Simulation summary

When a Ga dangling bond back-bonded to three N atoms near the HfO$_{2}$/GaN(0001) interface (0.7 Å into the GaN from interface 1, the Ga face, (0001), of GaN against HfO2, total charge 0, reaction: Ga• + NH3 → Ga-NH2 + H) is calculated with LC-ωPBE (remark: one path at one site in one model; the released atom ends up bonded, not free; an end point may not be fully relaxed; may include a change elsewhere in the stack; the products have a lower arrangement; the end differs between HSE06 and r2SCAN; not checked against measurements), the E$_{FS}$ − E(DB⁰) − E(NH$_{3}$, gas) is -0.04 eV.
We ran HSE06 on r²SCAN geometries on a Ga atom (bonded to 4 O at 1.80 to 1.90 Å) (the higher in coupling of 2 such) in amorphous In-Ga-O with In:Ga = 2:1 (quenched sample no. 4, free of defects) (remark: such values missed their lab check; a learned potential made the glass) and found that its ⁷¹Ga quadrupolar coupling constant C_Q is 23.6 MHz.
When the step SiBr$_{2}$N(CH$_{3}$)$_{2}$* → N(CH$_{3}$)$_{2}$* + SiBr$_{2}$* on the tetragonal polymorph of MoSi$_{2}$, (110) facet, Mo/Si-terminated is calculated with rev-vdW-DF2, the TS N···Si distance (bond cleavage) is 2.43 angstrom, the magnitude of the imaginary vibrational wavenumber at the saddle point, slab kept rigid is 203 cm^-1, the net atomic Bader charges summed over the adsorbate in the transition state is -0.83 e and the ZPVE correction to the forward barrier height is -0.01 eV.
When the antipolar Pbca phase of ZrO$_{2}$ with Tb substituted on 12.5% of the cation sites and 3.12% of the O sites vacant for charge compensation (σ = 0, single SQS configuration, Zr$_{28}$Tb$_{4}$O$_{62}$) is calculated with DFT-PBEsol (remark: not checked against measurements), the smallest pseudocubic lattice constant is 5.077 angstrom, the intermediate edge length of the pseudocubic cell is 5.137 angstrom and the longest edge of the pseudocubic cell is 5.265 angstrom.
When RuF₅(ads) → RuF₄(ads) + F(ads) on Al-terminated RuAl(100) at an F precoverage of 11.2 nm⁻² (1.07 nm² cell) is calculated with r²SCAN+rVV10//rev-vdW-DF2 (remark: the same calculation in rev-vdW-DF2 missed its lab check on clean surfaces' barriers; the surface itself rearranges; the layer rearranges into a higher form than its reference, and a lower one may exist), the activation energy from the adsorbed reactant is 0.60 eV, the E$_{a}$,rev (from separately adsorbed products) is 1.97 eV and the transition-state destabilisation relative to the clean surface, both energies referenced to the gas (positive = less stable) is 3.16 eV.
We ran rev-vdW-DF2//r²SCAN+rVV10 on the reaction O-Sb(NMe2)2* + H → O-Sb(NMe2)(NMeCH2)* + H2 (hydrogen abstraction by a radical; following O-H* + Sb(NMe2)3 → O-Sb(NMe2)2* + HNMe2; the grafted Sb is bonded to one O of the surface) on α-cristobalite SiO2(101) with 4.9 single silanols per nm² (1.63 nm² cell) (remark: not checked against measurements) and found that its pre-reaction adsorption energy, negative when bound is -0.13 eV, its energy of reaction between isolated reactants and isolated products is -0.79 eV, its E$_{rxn}$ with the gaseous product still adsorbed, relative to the separated reactants is -0.85 eV and its desorption energy E$_{des}$ (gaseous product) is 0.05 eV.
When TiBr$_{4}$ coadsorbed with a pre-existing N(CH$_{3}$)$_{2}$ adlayer (3.7 per nm²) on Si-terminated C54-TiSi$_{2}$(111) (A = 1.36 nm²) is calculated with RPBE//rev-vdW-DF2 (remark: the same calculation in rev-vdW-DF2 missed its lab check on clean surfaces; an adsorbed state may be short-lived), the adsorption energy E$_{ads}$ (negative = bound) is 0.01 eV.
When ZrSi$_{2}$ (zirconium silicide) in Cmcm (C49 phase (c < a < b setting), uniaxial tension along [010], lateral stresses relaxed) is calculated with DFT-PBEsol (remark: not checked against measurements), the engineering tensile strain at peak stress is 21.2 %.
We ran r²SCAN+rVV10 on a lone C ad-atom directly on ZrN(100), with no layer in between (remark: the program warned about an electronic state) and found that its nearest-neighbor Zr distance at the saddle point of the minimum-barrier hop is 2.14 angstrom, its z$_{TS}$ − z$_{top}$(clean) for the lowest-barrier hop is 1.45 angstrom, its q$_{Bader}$(TS), lowest-barrier hop is -1.01 e and its abs(μ$_{spin}$) on the adatom (Hirshfeld, easiest-hop saddle) is 0.00 μ_B.
When a C atom (bonded to 3 H and Pt) of intact adsorbed Pt(MeCp)Me3 on bare Mo(110) (coverage 0.89 per nm²) is calculated with r²SCAN ΔSCF on r²SCAN+rVV10 geometries (remark: not checked against measurements; partly dissociated, with a bond stretched by over 18%), the C 1s BE shift (adsorbate-free surface WF added, ref. C bonded to 3 H and Pt in MeCpPtMe3 gas) is -1.04 eV and the initial-state part of the C 1s shift (relative to C bonded to 3 H and Pt in gaseous Pt(MeCp)Me3, after adding the adsorbate-free surface's work function) is 1.13 eV.
When the Li-Al pair (Li$_{i}$–Al$_{Ga}$) in monoclinic Ga$_{2}$O$_{3}$ (Ga site (6 × O, 1.94–2.07 Å), q = +1) is calculated with DFT-r2SCAN, the Bader partial charge q on one gallium atom lying 3.7 Å from the defect center is 1.97 e, the Bader partial charge q on one oxygen atom lying 4.7 Å from the defect center is -1.30 e and the Bader partial charge q on one oxygen atom lying 5.2 Å from the defect center is -1.30 e.
We ran rev-vdW-DF2 on the band of the bend of OH bonded to Ga and In (the higher in wavenumber of 2 such; one mode per cell) at the reacting site before the step O-H* + O-SiMe2(NMe2)* → (O)2SiMe2* + HNMe2 (earlier: SiMe2(NMe2)2 binds at O-H and loses NMe2 as HNMe2) on amorphous InGaZnO$_{4}$ with a surface OH density of 6.9 nm⁻² (simulation cell of 1.2 nm²) (remark: not checked against measurements; one small patch, and a learned potential made the glass) and found that its out-of-plane IR intensity per cell is 1.6 km/mol.